HSE06@PBE gives an atomically thin sheet of InGaTe2 (bilayer, 180° twist, Te above a hollow site) a calculated band-gap energy of 1.26 eV. AM05 predicts that ZrTi (P-3m1) (periodic 4/4 multilayer) has a calculated band-gap energy of 0.00 eV. LDA (VWN)+SOC predicts that an atomically thin sheet of GeSe2 (bilayer, parallel stacking, Se above subsurface Se) has a DOS within ~0.2 eV of E_F of 0.293 states/eV per atom. GGA-PBE gives zinc-blende GaSb (F-43m) a cell volume per atom of 30.0 A^3/atom.